r2SCAN with HSE06 band edges predicts that Mg on SiGe(110) has a Schottky barrier to the conduction band of 0.628 eV and a Schottky barrier to the valence band of 0.406 eV.